First-principles data

Q: What does r²SCAN give for Cd4Be3Si3O12Se [P-43n]?
A: The average partial charge on cadmium by Bader partitioning is 1.23 e, the average partial charge on beryllium by Bader partitioning is 1.77 e, the average partial charge on silicon by Bader partitioning is 3.32 e, the average partial charge on oxygen by Bader partitioning is -1.62 e and the average partial charge on selenium by Bader partitioning is -0.79 e.

Q: What does r²SCAN give for Ho3Pt4 [R-3]?
A: The average partial charge on holmium by Bader partitioning is 1.70 e and the average partial charge on platinum by Bader partitioning is -1.28 e.

Task: estimate the r2SCAN+rVV10 result for Zn3PBr2Cl [Pm].
Answer: average partial charge on zinc by Bader partitioning 0.86 e, average partial charge on phosphorus by Bader partitioning -0.86 e, average partial charge on bromine by Bader partitioning -0.55 e and average partial charge on chlorine by Bader partitioning -0.61 e

Q: What does r2SCAN+rVV10 give for NaTcH2Cl8 [C2/m]?
A: The average partial charge on sodium by Bader partitioning is 0.89 e, the average partial charge on technetium by Bader partitioning is 1.82 e, the average partial charge on hydrogen by Bader partitioning is 0.36 e and the average partial charge on chlorine by Bader partitioning is -0.43 e.